Formula; Space group; Case; Theory; Surface energy [J/m2]
Ta4FePt; P4/mcc, tetragonal; (101) surface plane, t_film = 5.9 Å; EAM (force field); 2.22